Simulation summary

## bare (0001) face of ruthenium, reaction HfCl4 → HfCl3* + Cl* at a full inhibitor layer of hexafluoroacetylacetone (enol) (bound by Hhfac → C5HO2F6* + ½ H2; 2.5 per nm²), less one molecule per cell,, in-plane cell area 1.57 nm²
rev-vdW-DF2//r²SCAN+rVV10 results
remark: not checked against measurements
apparent barrier (transition state vs. separated reactants): -2.05 eV
reaction barrier from the adsorbed state: 0.38 eV
transition-state destabilization by the inhibitor (positive if raised), inhibited minus uninhibited surface at their respective best sites: 0.28 eV
reaction energy from the separated reactants to the adsorbed products: -2.37 eV

## Si<sub>3</sub>H<sub>8</sub>* → SiH<sub>3</sub>SiH<sub>2</sub>SiH<sub>2</sub>* + H* on the Si-terminated tetragonal MoSi<sub>2</sub>(112) surface
rev-vdW-DF2 results
remark: this method missed its lab check
intrinsic activation energy of the surface step, from the adsorbed reactant: 0.30 eV
apparent activation energy relative to the gas-phase reactant: -0.24 eV

## low quartz (SiO<sub>2</sub>), defect pair of a F dopant on an O site and interstitial H (F<sub>O</sub>–H<sub>i</sub>), charge +1, spin 1/2, about C1 symmetry, nucleus: F with 2 Si at 1.73 to 1.79 Å, part of the defect, 3.77 Å from the atom with the most spin
HSE06 results
remark: this charge is never the stable one; in a test radical the isotropic part was over 25% off the all-electron value
smallest-magnitude principal value of the ¹⁹F hyperfine tensor: 1.64 MHz
¹⁹F hyperfine A-tensor eigenvalue with the second-largest absolute value: 1.82 MHz
principal value of A(¹⁹F) with the largest magnitude: 5.94 MHz
core-polarization contribution to the isotropic ¹⁹F hyperfine constant: 0.34 MHz

## InGaZnO<sub>4</sub> (amorphous, low density, 4.75 g/cm³), H atom (neighbours Ga at 1.65 Å (which has 3 O), Zn at 1.88 Å (3 O), Zn at 2.14 Å (3 O); nearest O at 2.78 and 2.82 Å) at an O vacancy holding one H (charge +1; as H on metal; the missing O was bonded to 1 Ga and 3 Zn; nearest metals Ga at 1.7 Å, Zn at 2.0 Å, Zn at 2.3 Å, Zn at 2.6 Å and Ga at 3.8 Å)
HSE06 on r²SCAN geometries results
remark: such values missed their lab check, which had only other elements; a learned potential made the glass
quadrupolar coupling C_Q(²H): 0.059 MHz
η<sub>Q</sub>: 0.53

## amorphous Si<sub>3</sub>N<sub>4</sub> with NH<sub>2</sub> and NH (rearranged, 1.7 NH<sub>2</sub>/nm² replaced by Cl), 1.16 nm² slab cell
RPBE//r²SCAN+rVV10 results
remark: one patch of a glass that a learned potential made
shift of the vacuum level from the unmodified surface, relative to the potential deep in the slab: 0.54 eV

## silicon nitride wet-etch step in which aqueous H<sub>3</sub>O⁺ breaks the Si-N bond of the model cluster Si(OH)<sub>2</sub>F-NHSiH<sub>3</sub> by acid hydrolysis, extra explicit waters: 3, etchant: 1 M, mechanism: associative
DLPNO-CCSD(T)/CBS//B3LYP-D4 plus ωB97M-V/SMD solvation results
remark: this method missed its lab check; ωB97M-V's Si-N barriers are far below those from measured etch rates
free energy of activation ΔG<sub>act</sub> (25 °C, max. rise from reactants or any prior minimum): 49.7 kJ mol⁻¹
log10 of the per-bond transition state theory rate in s⁻¹ at 25 °C in 1 M etchant: 4.1

## slab model of the orthorhombic Pca21 HfO<sub>2</sub> (001) surface (free-standing, 2 cation layers), polar axis c, each side gains 2 H<sub>2</sub>O for every 26 Å² cell, face names follow the film's polarization when cut
r²SCAN+rVV10 results
remark: not checked against measurements; the film left that phase as it relaxed, and what it became depends on the search
average M–O_3c bond length on the negative polar face: 2.07 angstrom
mean atoms-in-molecules (AIM) charge per O atom bonded to 3 cations at the negative (P−) polar face: -1.30 e
avg. OH–cation bond length (CN 2, negative polar face): 2.19 angstrom
avg. Bader partial charge of OH (bound to 2 cations, negative polar surface): -0.69 e

## Ti6/Ir(111), most favorable stacked or standing-up configuration
r²SCAN+rVV10 results
smallest Ti-Ti separation within the cluster: 2.56 angstrom
nearest-neighbour distance to surface Ir: 2.33 angstrom
overall charge state of the cluster from Bader charge analysis: 5.07 e
cluster net spin magnetic moment from Hirshfeld analysis: 2.9 μB
adhesion energy of the cluster to the support, without cluster relaxation energy (positive = attractive): 23.14 eV

## clean GaAs(110) surface, reaction Zn (adatom) + Ga (top layer) → Zn (top layer) + Ga (adatom) (an adatom's exchange into the top layer), in-plane supercell area 1.35 nm²
transition-state theory on r²SCAN+rVV10 results
remark: not checked against measurements
common logarithm of the reaction rate constant over the barrier (s⁻¹) at T = 400 °C: 4.5
common logarithm of the reaction rate constant over the barrier (s⁻¹) at T = 550 °C: 6.0
common logarithm of the reaction rate constant over the barrier (s⁻¹) at T = 700 °C: 7.1

## bare (100)-oriented silicon surface with asymmetric dimers in a primitive (2×2) pattern, Br atom (in Br3Ti; bonded to Ti) of reacted TiBr4 (split into Br3Ti (on Si) and Br (on Si)), adsorbed at a surface density of 0.85 × 10¹⁴ per cm²
r²SCAN on r²SCAN+rVV10 geometries results
remark: other products may be lower; less sure, as electrons probably drifted into a level that the hole pulls down
q<sub>Bader</sub>(Br) with the core hole (hole charge included): 0.11 e
increase in the adsorbate's Bader electron population with the core hole (an overestimate of the charge transfer): 0.50

## wurtzite-type Al<sub>0.75</sub>Sc<sub>0.25</sub>N with yttrium substituted on 16.7% of the cation sites, σ = 0, single SQS configuration, Al<sub>28</sub>Sc<sub>12</sub>Y<sub>8</sub>N<sub>48</sub>
r²SCAN+rVV10 results
average QTAIM atomic charge of Al: 2.49 e
average QTAIM atomic charge of Y: 1.97 e
average QTAIM atomic charge of Sc: 1.88 e
average QTAIM atomic charge of N: -2.25 e

## crystalline Si(001) with a nitrided SiO<sub>2</sub> overlayer, O atom (bonded to 2 Si at 1.64 Å with an angle of 133°; 2.9 Å from the defect's centre; 0.2 Å into the amorphous SiO2 from the interface) at a regular Si-Si bond with added F (charge +1; 1.2 Å into the Si from the interface) in a stack
r²SCAN ΔSCF on HSE06 geometries results
remark: atoms' shifts narrowly missed their lab check; one small model of the interface
O 1s BE shift (reference: mean peak position inside the amorphous SiO<sub>2</sub>, defect absent): 0.00 eV

## dissociation of adsorbed N<sub>2</sub> into 2 adsorbed N atoms on Mo(110) at a Si precoverage of 16.9 nm⁻², slab cell with a surface area of 1.12 nm²
optB88-vdW//rev-vdW-DF2 results
remark: the same calculation in rev-vdW-DF2 missed its lab check on clean surfaces' barriers; the barrier may be too high, as the path starts above the reactants' lowest state; a lower path, on which other bonds change too, may exist
intrinsic activation energy of the surface step, from the adsorbed reactant: 1.37 eV
reverse reaction barrier with respect to separately adsorbed products: 3.05 eV
apparent activation energy relative to the gas-phase reactant: 1.20 eV

## the reaction BC* → B* + C* on Si-terminated IrSi(011) (axes b < a < c)
r²SCAN+rVV10//rev-vdW-DF2 results
remark: not checked against measurements; the surface itself rearranges
reaction energy E<sub>rxn</sub>, non-interacting separate adsorbates: 0.83 eV

## thermal ALD of CuAl2 on Al-terminated θ-CuAl2(001) from Cu(P(CH3)3)Cp, then AlH3(N(CH3)3), doses: 10 Pa for 2 s then 100 Pa for 10 s, with 5 s purges
a mean-field microkinetic model on RPBE//rev-vdW-DF2 (worse than guessing on published processes) results
remark: this model missed its lab check; the precursor already loosens a ligand as it lands; the model has no sink for the precursor's carbon, so any that stays limits growth; saturation is unsure, as dense layers rebuild the surface; the cycles deposit an excess of the co-reactant's metal, off the film's composition; the amount may depend on the film's assumed reach; the co-reactant alone keeps depositing its own metal
net Al gain per ALD cycle at a substrate temperature of 400 °C: 500000 atoms/nm²
net Cu gain per ALD cycle at a substrate temperature of 400 °C: 25 atoms/nm²

## step H<sub>2</sub>* + Cl* → HCl* + H* on the (111) facet of Cu
rev-vdW-DF2 results
remark: not checked against measurements
reaction energy E<sub>rxn</sub>, non-interacting separate adsorbates: 0.75 eV

## TiC (space group Fm-3m, #225), Cl randomly substituted for C, 24% of C sites, equivalent to 12.0 per 100 total lattice sites, no thermal vibrations, isotropic average
r²SCAN + Kubo-Greenwood on PBEsol geometries results
remark: not checked against measurements
residual electrical resistivity: 136 micro-ohm cm
ρ<sub>res</sub>/c (c = defect concentration): 11 μΩ cm per % of sites